DFT results

Compound & System & Functional & Remark & Result \\
\hline
clean ruthenium (10$\bar{1}$0) surface & ordered monolayer of the thiol C8H18S (R-SH → RS* + ½ H2, R = octyl), 4.36 molecules per square nanometre, with 1 in the computational cell & rev-vdW-DF2 & this kind of calculation missed its lab check; such changes were mostly too negative & change in work function on coating -1.10 eV \\
clean aluminum (111) surface & ordered monolayer of the thiol C11H22S (R-SH → RS* + ½ H2, R = undec-10-enyl), 4.84 molecules per square nanometre, with 1 in the computational cell & optB88-vdW on rev-vdW-DF2 geometries & this kind of calculation missed its lab check; such changes were mostly too negative; noisy by about 0.05 eV; a thicker slab binds a little more weakly & change in work function on coating -0.59 eV \\
clean palladium (111) surface & ordered monolayer of the carboxylic acid C11H5F17O2 (R-COOH → RCOO* + ½ H2, R = 1H,1H,2H,2H-perfluorodecyl), 2.54 molecules per square nanometre, with 1 in the computational cell & rev-vdW-DF2 & this kind of calculation missed its lab check; r2SCAN+rVV10's magnetism here may be an artefact; such changes were mostly too negative; without spin, though the layer may be magnetic & change in work function on coating -0.45 eV \\
bare Ag(111) & ordered monolayer of the alcohol C8H18O (R-OH → RO* + ½ H2, R = octyl), 4.63 molecules per nm², 1 per cell & rev-vdW-DF2 & this kind of calculation missed its lab check; such changes were mostly too negative & change in work function on coating -0.88 eV \\
bare rutile TiO$_{2}$(110) & ordered monolayer of the carboxylic acid C8H8O2 (R-COOH → RCOO* + H*, R = benzyl, H* on a surface anion), 2.61 molecules per square nanometre, with 1 in the computational cell & r2SCAN+rVV10 on rev-vdW-DF2 geometries & this kind of calculation missed its lab check; sensitive to the slab's thickness; such changes were mostly too negative & change in work function on coating (the step in the vacuum level, with no band bending) -1.79 eV \\
OH-terminated 4H-SiC(0001), one OH per outermost Si atom & ordered monolayer of the silanetriol C6H7F9O3Si (O-H* + R-Si(OH)3 → O-Si(OH)2R* + H2O, R = 1H,1H,2H,2H-perfluorohexyl), 3.05 molecules per square nanometre, with 1 in the computational cell & r2SCAN+rVV10 on rev-vdW-DF2 geometries & this kind of calculation missed its lab check; on the hexagonally stacked one of this polytype's two terraces; such changes were mostly too negative; the silanes aren't cross-linked; the uncoated slab has two close forms, which differ in work function & change in work function on coating (the step in the vacuum level, with no band bending) 0.37 eV \\
clean tantalum (110) surface & ordered monolayer of the thiol C11H25NS (R-SH → RS* + ½ H2, R = 11-aminoundecyl), 4.35 molecules per square nanometre, with 1 in the computational cell & r2SCAN+rVV10 on rev-vdW-DF2 geometries & this kind of calculation missed its lab check; such changes were mostly too negative; its size may be too small, as electrons may leak into the layer & change in work function on coating -3.39 eV \\
bare Ni(111) & ordered monolayer of the alkyne C20H38 (R-C≡CH → RCC* + ½ H2, R = octadecyl), 5.5 molecules per nm², 2 per cell & rev-vdW-DF2 & this kind of calculation missed its lab check; such changes were mostly too negative & change in work function on coating -1.52 eV \\
bare rutile SnO2(110) & ordered monolayer of the phosphonic acid C4H11O3P (R-PO(OH)2 → RPO3H* + H*, R = butyl, H* on a surface anion), 2.33 molecules per nm², 1 per cell & BEEF-vdW on rev-vdW-DF2 geometries & this kind of calculation missed its lab check; sensitive to the slab's thickness; such changes were mostly too negative; protons moved, so the layer isn't quite the equation's product & change in work function on coating (the step in the vacuum level, with no band bending) -1.12 eV \\
bare hexagonal La$_{2}$O$_{3}$(0001) & ordered monolayer of the carboxylic acid C7H6O2 (R-COOH → RCOO* + H*, R = phenyl, H* on a surface anion), 3.74 molecules per square nanometre, with 2 in the computational cell & BEEF-vdW on rev-vdW-DF2 geometries & this kind of calculation missed its lab check; such changes were mostly too negative; includes a rearrangement of the surface & change in work function on coating (the step in the vacuum level, with no band bending) -1.16 eV \\
H-passivated Ge(111) surface with one H per top-layer Ge & ordered monolayer of the alkyne C10H18 (Ge-H* + R-C≡CH → Ge-CH=CHR*, R = octyl), 4.81 molecules per square nanometre, with 2 in the computational cell & optB88-vdW on rev-vdW-DF2 geometries & this kind of calculation missed its lab check; such changes were mostly too negative & change in work function on coating (the step in the vacuum level, with no band bending) -1.08 eV \\
bare (110) surface of RuAl & ordered monolayer of the carboxylic acid C19H38O2 (R-COOH → RCOO* + ½ H2, R = octadecyl), 5.32 molecules per square nanometre, with 2 in the computational cell & BEEF-vdW on rev-vdW-DF2 geometries & this kind of calculation missed its lab check; r2SCAN+rVV10's magnetism here may be an artefact; such changes were mostly too negative & change in work function on coating -1.47 eV \\
bare (100) surface of ZrN & ordered monolayer of the amine C12H27N (R-NH2 → RNH2*, R = dodecyl), 4.77 molecules per square nanometre, with 1 in the computational cell & r2SCAN+rVV10 on rev-vdW-DF2 geometries & this kind of calculation missed its lab check; such changes were mostly too negative & change in work function on coating -1.38 eV \\
bare Rh(111) & ordered monolayer of the thiol C7H8S (R-SH → RS* + ½ H2, R = benzyl), 4.02 molecules per nm², 2 per cell & rev-vdW-DF2 & this kind of calculation missed its lab check; such changes were mostly too negative & change in work function on coating -1.58 eV \\
clean platinum (111) surface & ordered monolayer of the alcohol C8H18O (R-OH → RO* + ½ H2, R = octyl), 5 molecules per square nanometre, with 1 in the computational cell & r2SCAN+rVV10 on rev-vdW-DF2 geometries & this kind of calculation missed its lab check; such changes were mostly too negative & change in work function on coating -1.22 eV \\
bare Ga$_{2}$O$_{3}$(010) in its β phase & ordered monolayer of the sulfonic acid C4H10O3S (R-SO3H → RSO3* + H*, R = butyl, H* on a surface anion), 2.91 molecules per square nanometre, with 2 in the computational cell & rev-vdW-DF2 & this kind of calculation missed its lab check; such changes were mostly too negative & change in work function on coating (the step in the vacuum level, with no band bending) -0.48 eV \\
bare rutile GeO2(110) & ordered monolayer of the sulfonic acid C18H38O3S (R-SO3H → RSO3* + H*, R = octadecyl, H* on a surface anion), 4.2 molecules per nm², 3 per cell & optB88-vdW on rev-vdW-DF2 geometries & this kind of calculation missed its lab check; sensitive to the slab's thickness; such changes were mostly too negative; not every molecule is bonded to the surface; protons moved, so the layer isn't quite the equation's product & change in work function on coating (the step in the vacuum level, with no band bending) -2.22 eV \\
bare (110) surface of NiAl & ordered monolayer of the thiol C12H10S (R-SH → RS* + ½ H2, R = biphenyl-4-yl), 3.46 molecules per square nanometre, with 2 in the computational cell & rev-vdW-DF2 & this kind of calculation missed its lab check; such changes were mostly too negative & change in work function on coating -1.20 eV \\
bare θ-TaN(0001), ending in Ta & ordered monolayer of the phosphonic acid C10H6F17O3P (R-PO(OH)2 → RPO3H* + ½ H2, R = 1H,1H,2H,2H-perfluorodecyl), 3.36 molecules per nm², 1 per cell & BEEF-vdW on rev-vdW-DF2 geometries & this kind of calculation missed its lab check; such changes were mostly too negative; a packing that reacted further is lower, so the layer may not last & change in work function on coating -2.37 eV \\
clean cobalt (0001) surface & ordered monolayer of the thiol C6H5F9S (R-SH → RS* + ½ H2, R = 1H,1H,2H,2H-perfluorohexyl), 2.72 molecules per square nanometre, with 1 in the computational cell & r2SCAN+rVV10 on rev-vdW-DF2 geometries & this kind of calculation missed its lab check; such changes were mostly too negative & change in work function on coating -0.93 eV \\
clean iridium (111) surface & ordered monolayer of C6H6O (R-OH → RO* + ½ H2, R = phenyl), 5.24 molecules per square nanometre, with 2 in the computational cell & optB88-vdW on rev-vdW-DF2 geometries & this kind of calculation missed its lab check; such changes were mostly too negative; noisy by about 0.05 eV & change in work function on coating -1.49 eV \\
bare (10$\bar{1}$0) surface of AlN & ordered monolayer of the thiol C6H5F9S (R-SH → RS* + H*, R = 1H,1H,2H,2H-perfluorohexyl, H* on a surface anion), 2.16 molecules per square nanometre, with 1 in the computational cell & r2SCAN+rVV10 on rev-vdW-DF2 geometries & this kind of calculation missed its lab check; such changes were mostly too negative & change in work function on coating (the step in the vacuum level, with no band bending) -0.16 eV \\
clean gold (111) surface & ordered monolayer of the phosphonic acid C4H11O3P (R-PO(OH)2 → RPO3* + H2, R = butyl), 3.92 molecules per square nanometre, with 2 in the computational cell & rev-vdW-DF2 & this kind of calculation missed its lab check; such changes were mostly too negative; without the herringbone reconstruction & change in work function on coating 0.03 eV \\
clean α-Al$_{2}$O$_{3}$(1$\bar{1}$02) surface & ordered monolayer of the thiol C10H5F17S (R-SH → RS* + H*, R = 1H,1H,2H,2H-perfluorodecyl, H* on a surface anion), 2.05 molecules per square nanometre, with 1 in the computational cell & BEEF-vdW on rev-vdW-DF2 geometries & this kind of calculation missed its lab check; such changes were mostly too negative & change in work function on coating (the step in the vacuum level, with no band bending) 0.07 eV \\